We ran rev-vdW-DF2 on *IrF2 → *IrF + *F over Ir(100) (remark: this method missed its lab check) and found that its activation energy from the adsorbed reactant is 0.12 eV.
When the aqueous oxidation of the Si-Si bond of Si(OH)-Si at a corner of a ten-atom cage cut from silicon and capped with H, as on a (111) face (a cluster model of silicon) by H2SO5 (3 more explicit waters, c(etchant) = 1 mol/L, etchant preassembled, oxidation in multiple steps) is calculated with PBE0-D3(BJ)/SMD//B3LYP-D4 (remark: this method missed its lab check), the ΔG(separated reactants → reactant complex) at 25 °C is 9.6 kJ/mol, the Gibbs energy of the addition intermediate at 25 °C measured from the isolated reactants is 77.3 kJ/mol, the Gibbs free energy change from the free reactants to the second transition state (Si–O bond forms as the Si–Si and O–O bonds break, with 2 hydrogen transfers) at 25 °C is 83.1 kJ/mol and the relative free energy of the product complex (PC) at 25 °C, with the sum of the isolated reactants set to zero is -471.6 kJ/mol.
We ran RPBE on rescaled r²SCAN geometries on a freestanding [0001]-oriented nanowire, 1.24 nm in diameter, of Pd2Si in P-62m (30 atoms per unit cell, composition Pd20Si10) and found that its g(EF), electronic density of states per atom at the Fermi level is 0.286 states/(eV atom).
We ran r²SCAN+rVV10 on a cluster of 5 Sn atoms on α-cristobalite SiO2(101) terminated by 2.4 OSi(CH3)3 and 2.4 OH groups per square nanometer (most favorable adsorption geometry found, cluster unreacted with the surface) (remark: this method missed its lab check; may include a change of the surface itself; includes a change of depth between the clusters) and found that its splitting energy into 3-atom + 2-atom adsorbed clusters is 3.81 eV.
We ran HSE06 on substitutional W on the Hf site neighboring substitutional Si on the Hf site in ordered Hf0.5Zr0.5O2 in Pc (polar orthorhombic phase, Hf and Zr in alternate (001) planes, charge -1, spin 3/2, about C1 symmetry, nucleus: O with 2 Zr at 2.00 to 2.14 Å and 1 W at 2.06 Å, 2.06 Å from the atom with the most spin) and found that its isotropic hyperfine parameter a for ¹⁷O is -3.47 MHz, its anisotropic ¹⁷O hyperfine coupling constant b (A∥ = a + 2b) is 1.88 MHz, its net spin within the atom's Voronoi cell is 0.102 electrons, its integrated s spin density inside the atomic PAW sphere is 0.001 electrons and its l = 1 component of the spin population in the atom's PAW sphere is 0.018 electrons.
When substitutional Mg on the Al site in rhombohedral AlLaO3 in R-3c (total magnetization (μB): 1 for q = 0, 0 for q = -1) is calculated with DD-r²SCAN (remark: from an extrapolated curve; such values missed their lab check), the relaxation energy in charge state 0, from the equilibrium geometry of charge state -1 is 1.00 eV and the S (q = 0, from the q = -1 geometry) is 28.
When a Zn atom (bonded to 4 O; 3.55 Å from the defect) at an O vacancy holding two H (charge +2; as one H on metal and a hydroxyl; the missing O was bonded to 3 In and 1 Zn; nearest metals Zn at 1.9 Å, In at 2.1 Å, In at 2.2 Å, Ga at 3.7 Å and In at 3.8 Å) in amorphous mixed oxide of indium, gallium and zinc in the atomic proportions 2:1:2 is calculated with r2SCAN (remark: not checked against measurements; a learned potential made the glass; without the cell's charged background, about 0.2 eV higher per unit of positive charge; with the core hole its sign may differ), the initial-state ΔBE(Zn 1s) vs. the Zn mean in the defect-free film is -0.23 eV and the initial-state ΔBE(Zn 1s) vs. the same atom without the defect is -0.20 eV.
We ran HSE06-D3(BJ)//r²SCAN+rVV10 with a ωB97M-V cluster correction on the etch step (*Ge)SiH3 + H2O(g) → *GeH + SiH3(OH)(g) (H2O breaking the last Si-Ge back bond) on slab of Ge(111) whose top-layer atoms are each capped with one H (in-plane cell area of 1.25 nm²) (remark: not checked against measurements) and found that its adsorption energy ΔE_ads of the unreacted species (more negative = more strongly bound) is -0.13 eV, its E_rxn (non-interacting products minus non-interacting reactants) is -0.35 eV, its reaction energy from separated reactants to adsorbed products is -0.60 eV and its desorption energy of the gas-phase product is 0.26 eV.